We ran r2SCAN meta-GGA on the ZnCd2SeTe2 (010) surface [Cmc2_1, orthorhombic] (3.8 Å film) and found that its γ_surf is 0.24 J/m². We ran r2SCAN+D3(BJ)-ATM on the (0001) surface of Mg4Cu2Zn [R-3m] (21.1 Å film) and found that its γ_surf is 1.04 J/m². We ran PBEsol+D3(BJ) on the Bi3SnAu3 (0001) surface [R-3, rhombohedral] (11.3 Å film) (remark: doubtful: it includes the strain energy of another functional's geometry) and found that its γ_surf is 1.02 J/m². When the Cu3Ag4 (001) surface [C2/m, monoclinic] (22.6 Å film) is calculated with HISS (remark: doubtful: it includes the strain energy of another functional's geometry), the γ_surf is 0.94 J/m².